[r2SCAN+rVV10] orthorhombic Ca2CdSb2 (space group Pnma): average electron effective mass = 0.33 m_e
[r2SCAN meta-GGA] orthorhombic Ba(ClO4)2 (space group Fddd): elastic constant C11 = 72.4 GPa, elastic constant C12 = 25.9 GPa, elastic constant C13 = 23.8 GPa, elastic constant C22 = 77.5 GPa, elastic constant C23 = 25.7 GPa, elastic constant C33 = 63.2 GPa
[r2SCAN meta-GGA] monoclinic La2ScIn2 (space group C2/m): V/N = 31.3 Å3/atom
[r2SCAN meta-GGA] monoclinic Fe2CoPt2 (space group C2/m): N_3d(EF) of Fe in states/(eV·Fe atom) = 0.63, N_3d(EF) of Co in states/(eV·Co atom) = 0.44, N_5d(EF) of Pt in states/(eV·Pt atom) = 0.25
[r2SCAN+rVV10] monoclinic SnC2O4 (space group C2/c): mean net atomic charge of Sn from Bader analysis = 1.51 e, mean net atomic charge of C from Bader analysis = 1.75 e, mean net atomic charge of O from Bader analysis = -1.25 e
[r2SCAN meta-GGA] monoclinic PdAu2Sn4 (space group C2/m): small-sphere absorption in water over the 400–700 nm range = 11 μm²/μm³, small-sphere absorption in water over the 700–1350 nm range = 3.1 μm²/μm³
[r2SCAN+rVV10] orthorhombic FrCeZnTe3 (space group Cmcm): electric field gradient Vzz at Fr = 7.70 ×10²¹ V/m², EFG asymmetry parameter η at the Fr site = 0.62, electric field gradient Vzz at Zn = -3.26 ×10²¹ V/m², EFG asymmetry parameter η at the Zn site = 0.30, Zn quadrupolar coupling constant CQ (absolute value) = 9.61 MHz, highest ν_NQR(Zn) = 2.83 MHz
[r2SCAN+rVV10] TaNb3Te8 (space group P-6m2): mean atoms-in-molecules (AIM) basin volume for Ta = 16.2 Å3, mean atoms-in-molecules (AIM) basin volume for Nb = 16.0 Å3, mean atoms-in-molecules (AIM) basin volume for Te = 33.2 Å3
[r2SCAN meta-GGA] In5Se (space group C2/m): shear modulus μ = 13.2 GPa, E-modulus = 35.0 GPa, Poisson's ratio ν = 0.32, density ρ = 6.54 g/cc, bulk modulus B = 32.5 GPa, universal anisotropy factor AU = 5.2
[r2SCAN meta-GGA] monoclinic Cu3AsSeS3 (space group Cm): elastic constant C46 = -0.1 GPa
[r2SCAN meta-GGA] Ti3Se (space group I-4): electric field gradient Vzz at Se = 3.66 ×10²¹ V/m², EFG asymmetry parameter η at the Se site = 0.56
[r2SCAN meta-GGA] trigonal YZr3C2S2 (space group P3m1): electric field gradient Vzz at Y = -1.56 ×10²¹ V/m², EFG asymmetry parameter η at the Y site = 0.00
[r2SCAN+U] tetragonal Bi2ZnVO6 (space group P4mm): effective mass of electrons in the (001) plane = 0.39 m_e, electron effective mass along the c axis = 0.47 m_e
[HSE06 hybrid DFT] triclinic C14H8Mn2N12W (space group P-1): computed band gap = 3.07 eV
[r2SCAN+rVV10] RbAmCl6 (space group C2/m): enthalpy of formation = -1.77 eV atom⁻¹
[r2SCAN meta-GGA] cubic CrSbSe (space group P213): E_hull = 95 meV/atom, cohesive energy of the solid = 3.27 eV atom⁻¹, density ρ = 6.39 g/cc, energy of formation including the spin-orbit interaction = -0.411 eV atom⁻¹